First-principles data

According to DFT (PBEsol), neutral V_F in trigonal potassium germanium fluoride (27-site supercell) has a net spin magnetisation per cell of 1 Bohr magnetons.
At the r²SCAN+D3(BJ) level, In_Si (site 5 of 5) in CaSi₂O₅ in P1̄ (1 out of 8) shows a net spin magnetisation per cell of 1 Bohr magnetons and a largest local magnetic moment (spin contribution) of 0.522 Bohr magnetons.
According to DFT (r2SCAN), F_O (site 4 of 4) in BaRuO₄ in P2₁/c (1 out of 16) has a net spin magnetisation per cell of 7 Bohr magnetons and a largest local magnetic moment (spin contribution) of 0.919 Bohr magnetons.
At the hybrid DFT (HSE06) level, Cu_Fe in cubic perovskite strontium ferrate(IV) (1 out of 8) (remark: doubtful) shows a net spin magnetisation per cell of 25 Bohr magnetons and a largest local magnetic moment (spin contribution) of 3.672 Bohr magnetons.
According to PBEsol+SOC, Bi_Si (site 1 of 3) in VNi₂Si₃ in P4̄m2 (doped with 16.7% bismuth) has a net spin magnetisation per cell of 1.528 Bohr magnetons, a largest local magnetic moment (spin contribution) of 0.655 Bohr magnetons and a maximum absolute site-resolved orbital moment m_orb of 0.003 Bohr magnetons.
At the DFT (PBEsol) level, Lu_Tb in Ba₃Tb₂O₅Cl₂ in I4/mmm (1 out of 4) shows a net spin magnetisation per cell of 18 Bohr magnetons.
According to DFT (PBEsol), Ru_Ni in ilmenite nickel titanium trioxide in R3̄ (1 out of 8) (remark: not the ground state) has a net spin magnetisation per cell of 14 Bohr magnetons and a largest local magnetic moment (spin contribution) of 1.496 Bohr magnetons.
According to r²SCAN+rVV10, Co_Pd in a sheet of palladium(IV) fluoride (PdF₄) (1 out of 4) has a net spin magnetisation per cell of 2.905 Bohr magnetons and a largest local magnetic moment (spin contribution) of 2.467 Bohr magnetons.